Simulation summary

Q: What does DFT (LDA) give for MoIr₂Co in #63?
A: The DOS near EF (about ±0.4 eV) is 0.853 states/eV per atom.

Q: What does r2SCAN+rVV10+SOC give for Ge_Si (next to 9 Ir and 1 Ni) in Ir₃NiSi₂ in #26 (on 1 of 8 sublattice sites)?
A: The DOS near EF (about ±0.4 eV) is 0.555 states/eV per atom.

Q: What does r2SCAN+SOC give for Cd_In (site 1 of 2) in Sc₁₂In₃Sn in #123 (on 1 of 6 sublattice sites)?
A: The DOS near EF (about ±0.4 eV) is 1.448 states/eV per atom.

Q: What does DFT-r2SCAN give for Hf_Ti in TiNb₂ in #139 (on 1 of 9 sublattice sites)?
A: The DOS near EF (about ±0.4 eV) is 1.500 states/eV per atom.

Task: estimate the DFT-PBEsol result for Cr_Co in Co₃Si in #194 (on 1 of 18 sublattice sites).
Answer: DOS near EF (about ±0.4 eV) 1.287 states/eV per atom, spin polarisation near the Fermi level 2.24 %, net spin magnetization integrated over the cell 1.11 μ_B and largest on-site spin moment 0.664 μ_B

Task: estimate the DFT-PBEsol result for Ni substituting for Co (site 6 of 7) in RhCo in P3m1 (14.3% Ni).
Answer: DOS near EF (about ±0.4 eV) 1.282 states/eV per atom, spin polarisation near the Fermi level -15.12 %, net spin magnetization integrated over the cell 12.69 μ_B and largest on-site spin moment 1.887 μ_B

Q: What does DFT-PBEsol give for Cr_Fe (next to 8 Fe and 4 Ni) in MnFe₆Pt₂Ni in #99 (8.33% Cr substitution) (remark: doubtful)?
A: The DOS near EF (about ±0.4 eV) is 1.114 states/eV per atom, the spin polarisation near the Fermi level is -18.28 %, the net spin magnetization integrated over the cell is 20.39 μ_B and the largest on-site spin moment is 2.779 μ_B.

Task: estimate the vdW-DF-cx result for FeIr₂ in #11.
Answer: DOS near EF (about ±0.4 eV) 1.078 states/eV per atom and largest on-site spin moment 2.245 μ_B

Task: estimate the HSE12 result for Mo substituting for Sn in α-Sn in Fd-3m (1 in 32) (remark: doubtful: the average over energy may be far from the value at the Fermi level itself, and can even change the other way).
Answer: DOS near EF (about ±0.4 eV) 0.049 states/eV per atom and spin polarisation near the Fermi level 59.38 %

Task: estimate the r2SCAN+rVV10 result for CaLaPt₄ in #216.
Answer: DOS near EF (about ±0.4 eV) 0.560 states/eV per atom

Q: What does DFT-r2SCAN give for La₈Ir₃Te₄Se in #166?
A: The DOS near EF (about ±0.4 eV) is 0.691 states/eV per atom.

Task: estimate the DFT-HSE06 result for Co2PtPdSi2 in P4mm.
Answer: DOS near EF (about ±0.4 eV) 0.384 states/eV per atom

Task: estimate the r2SCAN+rVV10 result for neutral Ba_V (6-fold site) in Ba₂V₅O₉ in #123 (32-atom simulation cell).
Answer: DOS near EF (about ±0.4 eV) 0.281 states/eV per atom

Task: estimate the r2SCAN+SOC result for Pd₃Se₂ in #63.
Answer: DOS near EF (about ±0.4 eV) 0.589 states/eV per atom

Q: What does SCAN+rVV10 give for TiHf2NbC4 in P2/m?
A: The DOS near EF (about ±0.4 eV) is 0.227 states/eV per atom.

Task: estimate the DFT-PBEsol result for Y₂Ni₄GaGe₃ in #115.
Answer: DOS near EF (about ±0.4 eV) 0.598 states/eV per atom